Simulation summary

ThSi2-type YSi2 (I41/amd), +0.5% biaxial strain in the (110) plane
functional: MN12-SX
calculated band gap: 0.00 eV
lab value: unstrained YSi2 (phase not stated): band gap = 0 eV (metallic, no gap)

YbBiO2 (No. 166)
functional: DFT-PBEsol
remark: 4f levels left out
calculated band gap: 0.00 eV

Sc2CoRh3Sn2 (No. 69)
functional: DFT-r2SCAN
calculated band gap: 0.00 eV

carbon ditelluride (No. 60), -1.2% biaxial strain in the (001) plane
functional: DD-PBE0
calculated band gap: 1.70 eV

Cd3Zn3Se5Te (No. 156), -0.8% biaxial strain in the (0001) plane
functional: DFT-PBEsol
calculated band gap: 0.32 eV

Rb2MnCl6 (No. 225), spins up-up-down-down
functional: DFT-HSE06
calculated band gap: 2.28 eV

MnCu4S5 (I-4), +2% biaxial strain in the (001) plane
functional: BEEF-vdW
calculated band gap: 0.00 eV

Ag4Cd2SnGeS8 (Pm)
functional: r2SCAN0
calculated band gap: 2.50 eV

W5Te8 (No. 12), -0.75% uniaxial strain along [001]
functional: DFT-r2SCAN
calculated band gap: 0.00 eV

NbMoAuAl5 (Pmm2)
functional: DFT-r2SCAN
calculated band gap: 0.00 eV

Cd6SiO8 (No. 225), at 2 GPa
functional: DFT-HSE06
calculated band gap: 1.41 eV

AuTlI4 (C2/m)
functional: PBE0
calculated band gap: 1.69 eV